Compound & Symmetry & Case & Method & MLIP molecular adsorption energy of H2O (MLIP-relaxed structures) [eV] \\
\hline
stannite SnZnCu2Se4 & - & (001) surface plane & PET-MAD & -0.42 \\
TiHf2N3 & #139 & (001) surface plane & PET-MAD & -0.59 \\
rock-salt NbC & Fm-3m & (100) surface & PET-MAD & -0.49 \\
SnBa2Te3 & #15 & (20-1) surface plane & PET-MAD & -0.64 \\